Within r²SCAN, Sm3Co2Ge3 (space group Cmcm) is found to have a net moment without 4f moments of 0.00 μB per formula unit. Ce2OS2 (space group No. 62) was studied in r²SCAN, where its distance to the next valence band of its spin equals 0.00 eV and its distance to the valence top of the other spin equals 1.96 eV. TiCoPtIn (space group No. 216) was studied in r²SCAN, where its net magnetic moment equals 0.49 μB per atom. C15H17NO2S (space group P-1) was studied in r2SCAN+rVV10, where its mean Bader basin volume (C) equals 10.6 Å³, its mean Bader basin volume (H) equals 6.6 Å³, its mean Bader basin volume (O) equals 18.0 Å³, its mean Bader basin volume (N) equals 13.3 Å³ and its mean Bader basin volume (S) equals 5.7 Å³. Ba2SnBi2 (space group No. 36) was studied in r2SCAN+rVV10, where its field gradient Vzz (Sn) equals -13.5 ×10²¹ V/m² and its field gradient's asymmetry (Sn) equals 0.04. Sc3ZrTi2N6 (space group No. 12) was studied in r²SCAN, where its interband ε2 (3 eV) equals 3.1 and its interband ε2 (5 eV) equals 6.1. EuRu2As2 (space group No. 139) was studied in r²SCAN, where its states at the Fermi level equals 0.45 per eV per atom. Within r²SCAN, MgZr2Al3 (space group R-3m) is found to have an electrons per atom (filled shells, Zr 4d) of 3.2, a band centre from the Fermi level (filled shells, Zr 4d) of -1.37 eV, an electrons per atom (filled shells, Al 3p) of 2.5 and a band centre from the Fermi level (filled shells, Al 3p) of -3.01 eV.